DFT results

We ran PBE on B2 KCl in Pm$\bar{3}$m and found that its longitudinal speed of sound in a polycrystal is 3.809 km/s, its transverse speed of sound in a polycrystal is 2.057 km/s and its elastic Debye temperature is 225.6 K. In experiments on KCl (Fm-3m), the longitudinal speed of sound is 3.92 km/s (298 K). In experiments on KCl (phase not stated), the Debye temperature is 230 K (23 to 550 K, calorimetric, heat capacity Debye fit). In experiments on KCl (sylvite, Fm-3m), the transverse speed of sound is 2.18 km/s (isotropic polycrystalline average).